Calculated properties

Crystal	System	Functional	Remark	Result
hydroxylated m-HfO2(-111) with terminal and bridging OH coverages of 2.3 and 2.3 nm⁻²	N atom (bonded to 2 C and Hf) of intact adsorbed Hf(NEtMe)4, coverage 0.76 per nm²	r²SCAN+rVV10	-	bonded N–C distance 1.46 Å; bonded N–Hf distance 2.11 Å; height relative to the topmost heavy atom of the surface before adsorption 3.2 Å
low-cristobalite SiO2(101) (single-silanol coverage: 4.9 nm⁻²)	band of the antisymmetric C-H stretch of CH2 bonded to C and N (the lower in wavenumber of 2 such; one mode per cell) at the reacting site after the step O-H* + Hf(NEtMe)4 → O-Hf(NEtMe)3* + HNEtMe, 1.6 nm² cell	rev-vdW-DF2	not checked against measurements; the product may have lower forms	IR intensity per cell with the field normal to the surface 4.3 km/mol